DFT results

Formula & Symmetry & Method & Result \\
\hline
(NH₄)₂CdNi(SCN)₆ & P2₁/c, no. 14 & r²SCAN+rVV10 & mean Bader basin volume (Cd) 16.8 Å³; mean Bader basin volume (Ni) 8.5 Å³; mean Bader basin volume (C) 11.0 Å³; mean Bader basin volume (N) 18.2 Å³; mean Bader basin volume (H) 3.0 Å³; mean Bader basin volume (S) 28.4 Å³ \\
Co1 Mn2 Zn1 & P4mm, no. 99 & r2SCAN meta-GGA & mean Bader basin volume (Mn) 12.7 Å³; mean Bader basin volume (Co) 13.1 Å³; mean Bader basin volume (Zn) 13.6 Å³ \\
Ca2MnZrO6 & P21/c & r²SCAN+U & mean Bader basin volume (Ca) 11.5 Å³; mean Bader basin volume (Mn) 6.6 Å³; mean Bader basin volume (Zr) 9.8 Å³; mean Bader basin volume (O) 12.8 Å³ \\
Bi11 Sb1 & Cm, no. 8 & r²SCAN+rVV10 & mean Bader basin volume (Bi) 35.2 Å³; mean Bader basin volume (Sb) 34.5 Å³ \\